DFT results

Q: What does rev-vdW-DF2 give for Sn3HfSSe7 (space group Cm)?
A: The formation energy is -0.6 eV/atom.

Q: What does SevenNet-l3i5+D3(BJ) (machine-learned potential) give for triclinic C₁₂H₁₀Cl₂ZnN₂O₄ (space group P1̄, triclinic)?
A: The lowest optical phonon at the zone centre (negative if imaginary) is 27.87 cm⁻¹.

Task: estimate the rVV10 result for tetragonal CoPt₅Zn₄ (space group P4/mmm, tetragonal).
Answer: orbital moment of the most magnetic element 0.102 μB, Poisson's ratio (Hill average) 0.335, longitudinal speed of sound in a polycrystal 4.213 km/s, transverse speed of sound in a polycrystal 2.098 km/s and elastic Debye temperature 285.8 K

Task: estimate the TM result for cubic ZrAu₂Al (space group Fm3̄m, cubic).
Answer: formation energy -0.5 eV/atom

Task: estimate the LDA result for K2Ca2SbBi (space group P4mm).
Answer: computed band gap 1.4 eV

Q: What does LDA give for tetragonal ZrPd₅Ga (space group P4/mmm, tetragonal)?
A: The density of states within about 0.2 eV of the Fermi level is 0.179 states/eV per atom.

Q: What does r2SCAN+D4 give for tetragonal oxygen (space group P4₂/mnm, tetragonal) (at 8 GPa)?
A: The onset of strong absorption (10 per μm) is 6.204 eV, the reflectance at 589 nm is 4.550 %, the refractive index at 589 nm is 1.542, the extinction coefficient at 589 nm is 0.000, the refractive index at 193 nm is 2.153 and the extinction coefficient at 193 nm is 0.414.
In experiments on O2 (solid) at ambient pressure, the refractive index is 1.25 (4 K).

Q: What does r2SCAN give for rhombohedral Mg₄Li₃Ge (space group R3̄m, rhombohedral)?
A: The volume is 19 Å³/atom.

Task: estimate the r2SCAN result for U2Ir2Ga (space group P4/mbm).
Answer: net magnetic moment 0.7 μB/atom

Task: estimate the PBEsol result for tetragonal SrMoFeP₂ (space group I4̄m2, tetragonal) (moments aligned ↑↑↓).
Answer: net magnetic moment 0.1 μB/atom

Task: estimate the PET-OMAD-S (machine-learned potential) result for orthorhombic TiWO₅ (space group Pmc2₁, orthorhombic) (remark: without LO-TO splitting).
Answer: highest zone-center phonon frequency 1029 cm-1

Q: What does r2SCAN give for cubic Mn3Ga (space group Fm-3m) (+3% biaxial strain in the (111) plane, other dimensions held) (remark: doubtful)?
A: The energy relative to the unstrained cell is 17.16 meV/atom and the mean in-plane stress, positive in tension is 6.488 GPa.

Q: What does PET-OMat-S (machine-learned potential) give for FeHf2Si2 (space group P4/mbm)?
A: The formation energy is -0.7 eV/atom.

Q: What does HSE06 give for MgAg2MnO4 (space group P2/m)?
A: The largest spin moment on one atom is 2.810 μB.

Q: What does MACE-MPA-0 (machine-learned potential) give for tetragonal Mn₆GaSn (space group P4/mmm, tetragonal) (remark: not the ground state; without LO-TO splitting)?
A: The highest zone-center phonon frequency is 200 cm-1.

Task: estimate the optB88-vdW result for cubic Zn₃SnO (space group Pm3̄m, cubic).
Answer: density of states within about 0.2 eV of the Fermi level 0.413 states/eV per atom

Q: What does HSE06 give for orthorhombic ordered SrS₀.₂₅Se₀.₇₅ (space group Cmmm, orthorhombic) (same cell size and shape as Ba₄SSe₃)?
A: The computed smallest direct gap is 3.239 eV.

Q: What does LDA give for monoclinic ZrTeSe₄ (space group C2/m, monoclinic) ((100) in-plane biaxial strain of -1.5%)?
A: The volume is 25 Å³/atom.

Task: estimate the r2SCAN result for trigonal La₃BiSe₂ (space group P3̄m1, trigonal) (at 1.5 GPa).
Answer: lattice constant a 4.425 Å, lattice constant c 10.76 Å, density 7.135 g/cm³, mean distance to the nearest neighbour 3.095 Å, shortest distance from Bi to its first shell of neighbours 3.233 Å and longest distance from Bi to its first shell of neighbours 3.233 Å

Q: What does revM06 give for Mg2Hg3Te5 (space group I-4m2)?
A: The computed smallest direct gap is 2.320 eV and the median energy of the optical transitions is 5.768 eV.

Task: estimate the DD-PBE0 result for rhombohedral ordered Cd₀.₇₅Mg₀.₂₅Se (space group R3m, rhombohedral).
Answer: computed smallest direct gap 1.942 eV

Q: What does rVV10 give for tetragonal tetraiodomethane (space group I4̄2m, tetragonal)?
A: The onset of strong absorption (10 per μm) is 1.563 eV, the reflectance at 589 nm is 27.83 %, the refractive index at 589 nm is 2.885, the extinction coefficient at 589 nm is 0.947, the refractive index at 193 nm is 2.209 and the extinction coefficient at 193 nm is 0.782.

Q: What does r2SCAN give for tetragonal NpCuPO (space group P4/nmm, tetragonal)?
A: The net magnetic moment is 0.8 μB/atom.

Task: estimate the PBEsol result for LiZnIn2 (space group R-3m).
Answer: density of states within about 0.2 eV of the Fermi level 0.372 states/eV per atom, shear modulus (Hill average) 12.08 GPa, Young's modulus (Hill average) 33.06 GPa, elastic constant C11 56.36 GPa, elastic constant C12 45.72 GPa and elastic constant C13 19.92 GPa